Simulation summary

## amorphous Ta<sub>2</sub>O<sub>5</sub> with 4.7 OH groups per square nanometer, reaction O-H* + O-TaCl4* → (O)2TaCl3* + HCl (later ligand exchange; following O-H* + TaCl5 → O-TaCl4* + HCl; the grafted Ta is bonded to one O of the surface; one surface proton has also moved), 1.27 nm² surface cell
r²SCAN+rVV10 results
remark: may be largely strain; one patch of a glass that a learned potential made
zero-point energy correction to the reaction energy to the separated products: -0.11 eV

## bare Ge(111), with adatoms and rest atoms (2×2), etch step ClF3(g) → ClF (near the surface, with no covalent bond to it) + 2 F (each on 1 Ge) (ClF3 breaking its Cl-F bond), 1.66 nm² surface cell
r²SCAN+rVV10 results
ΔZPE of reaction, from isolated reactants to product: 0.00 eV

## Si<sub>28</sub>B<sub>24</sub>N<sub>54</sub>C<sub>8</sub>H<sub>10</sub> model of amorphous SiBCN with 8 at.% hydrogen, reaction B-N + HBr → B-Br + H-N of one molecule with one B-N bond, at a 1.43 Å bond chosen as representative, where the B under attack is bound to 2 N and 1 C and the departing N to 2 B and 1 Si, that N having back bonds at 107° and 120° to the bond
r²SCAN+rVV10 results
remark: the glass is a bond-switching model; other bonds change too; this glass's gap and easiest reactions may be those of defects; the attacked bond doesn't fully break
ZPE(products) − ZPE(free reactant molecule) − ZPE(empty glass): 0.18 eV

## 2×1-reconstructed Si(001) with unrebonded SB steps, otherwise H-terminated, reaction Ga(CH3)3(g) → Ga(CH3)2* + CH3* (dissociative adsorption) at two neighbouring atoms of a step's edge (bare Si and bare Si), 4.73 nm² surface cell
r²SCAN+rVV10 results
ΔZPE of reaction (separated reactants → product): 0.06 eV

## hydroxylated bixbyite In2O3(111), with 3.4 bridging OH per nm², reaction OH* + tBuOH → OtBu* + H2O (surface group's replacement), 1.78 nm² cell
r²SCAN+rVV10 results
remark: the product isn't quite the equation's
ΔZPE of reaction (separated reactants → separated products): -0.08 eV

## bare α-quartz SiO2(0001), closed by siloxane bridges, reaction ZrCl4 → ZrCl3* + Cl* (dissociative adsorption), 1.44 nm² cell
r²SCAN+rVV10 results
remark: another bond may react more easily; may be largely strain
ΔZPE of reaction from the separated reactants to the product: -0.01 eV

## amorphous phase of HfSiO<sub>4</sub>, reaction Si-O + HBr → Si-Br + H-O of one molecule with one Si-O bond, attack on Si bonded to 4 O, cleaving one typical 1.62 Å bond to O that bridges 2 Si at 138°
r²SCAN+rVV10 results
remark: a learned potential made the glass; other bonds change too
ZPE(products) − ZPE(free reactant molecule) − ZPE(empty glass): 0.15 eV

## amorphous phase of Zn<sub>2</sub>SiO<sub>4</sub>, reaction Zn-O + HF → Zn-F + H-O of one molecule with one Zn-O bond, one reaction site selected for a low transition state, bond length 2.01 Å, 4 O on the attacked Zn, 1 Si and 3 Zn on the leaving O, angles to that bond at O of 106°, 112° and 113°
r²SCAN+rVV10 results
remark: a learned potential made the glass; other bonds change too; the molecule falls apart with no barrier; includes a lasting rearrangement of the glass
ZPE(products) − ZPE(free reactant molecule) − ZPE(empty glass): 0.11 eV

## amorphous Al2SiO5, reaction Si-O + HCl → Si-Cl + H-O of one molecule with one Si-O bond, at one 1.59 Å bond picked as typical, with the attacked Si bonded to 4 O, and the leaving O to 1 Si and 1 Al at an angle of 143° to the bond
r²SCAN+rVV10 results
remark: a learned potential made the glass; the molecule splits at another bond first
ZPE(products) − ZPE(free reactant molecule) − ZPE(empty glass): 0.15 eV

## amorphous Si<sub>2</sub>N<sub>2</sub>O terminated with 1.7 NH<sub>2</sub>, 3.4 OH and 3.4 NH groups per nm², etch step (*N)(*O)2Si(NH2) + HF(g) + H2O(g) → (*N)(*O)SiF(NH2) + *OH + H2O(g) (HF breaking the Si-O back bond, with H2O as the proton's relay), cleavage of the 1.63 Å bond of the Si initially coordinated by O at 1.63 and 1.64 Å and N at 1.71 and 1.72 Å, cell area 1.18 nm²
r²SCAN+rVV10 results
remark: its edge-sharing tetrahedra may be unusually reactive; one patch of a glass that a learned potential made; one site of one small amorphous model; the surface is metastable, as it has a lower form
ΔZPE of reaction (isolated reactants to isolated products): 0.12 eV

## hydroxylated α-Al<sub>2</sub>O<sub>3</sub>(1-102) with 4.1 terminal and 4.1 bridging OH per nm², etch step *Al + *OH + HF(g) → *Al-F + H2O(g) (HF turning OH into H2O), 1.22 nm² surface cell
r²SCAN+rVV10 results
ΔZPE of reaction (isolated reactants to isolated products): 0.02 eV

## hydroxylated monoclinic HfO<sub>2</sub>(-111) with 2.3×10¹⁴ cm⁻² terminal and 2.3×10¹⁴ cm⁻² bridging OH groups, reaction O-SiH2(NHtBu)* + H2O → O-SiH2(OH)* + tBuNH2 (co-reactant's ligand exchange; following O-H* + SiH2(NHtBu)2 → O-SiH2(NHtBu)* + tBuNH2; the grafted Si is bonded to two O of the surface), 1.31 nm² surface cell
r²SCAN+rVV10 results
remark: other bonds change too
ΔZPE of reaction (separated reactants → separated products): 0.11 eV